DFT results

Within DFT (r2SCAN), the neutral point defect V_{Zr} in Zr₁₂O₂₃ (space group P1) (Zr-rich growth conditions) is found to have an E_f of 3.28 eV. Zr₂IrAl₃ (space group P6₃/mmc) was studied in DFT (r2SCAN), where its average energy of a set of vacancies equals 2.27 eV.